Computed values

crystal  symmetry  functional  result  expt.
CdS  P63mc  r²SCAN+rVV10  Pugh ratio (K/G) 3.93; longitudinal wave speed cL 4.20 km/s; shear sound velocity 1.83 km/s; Debye velocity 2.07 km/s; Debye temperature 210 K; minimal lattice thermal conductivity (k_min) 0.51 W/(m·K)  CdS (hexagonal, P63mc): Debye temperature 215 K; CdS (hexagonal, class 6mm, P63mc): transverse speed of sound 1800 m/s (piezoelectrically stiffened shear mode v4D); CdS (hexagonal, point group 6mm, P63mc): longitudinal speed of sound 4500 m/s (single crystal, extensional mode)
monoclinic C2H7B7ClIP2  P2_1/c, No. 14  r²SCAN+rVV10  average QTAIM charge of C -1.80 e; average QTAIM charge of H -0.39 e; average QTAIM charge of B 0.91 e; average QTAIM charge of P 0.49 e; average QTAIM charge of I -0.33 e; average QTAIM charge of Cl -0.73 e  -
orthorhombic V5Ru6Pd  Immm, No. 71  r2SCAN  V 3d partial density of states at the Fermi level per eV per V atom 0.90; Ru 4d partial density of states at the Fermi level per eV per Ru atom 0.51; Pd 4d partial density of states at the Fermi level per eV per Pd atom 0.40  -
monoclinic KV5Te8  C2/m, No. 12  r²SCAN+rVV10  average volume of potassium atoms by Bader partitioning 23.2 Å3; average volume of vanadium atoms by Bader partitioning 12.0 Å3; average volume of tellurium atoms by Bader partitioning 35.7 Å3  -
Sc2Co5GaB2  P4/mbm  r2SCAN  elastic tensor component C11 338 GPa; elastic tensor component C12 119 GPa; elastic tensor component C13 110 GPa; elastic tensor component C33 321 GPa; elastic tensor component C44 119 GPa; elastic tensor component C66 126 GPa  -
orthorhombic Ce2Rh3Sn5  Cmc2_1, No. 36  r2SCAN  density of states at the Fermi level with spin-orbit coupling 0.89 per eV per atom  -
monoclinic RbTl2RhBr6  P2_1/c, No. 14  r²SCAN+rVV10  minimum rhodium–bromine bond distance d_min 2.49 Å; minimum thallium–bromine bond distance d_min 3.21 Å; minimum rubidium–bromine bond distance d_min 3.32 Å  -
rhombohedral V7Fe6  R-3m, No. 166  r2SCAN  maximum ρλ over the transport axes 16.0 ×10⁻¹⁶ Ω m²; degree of spin polarization of the current 2 %  -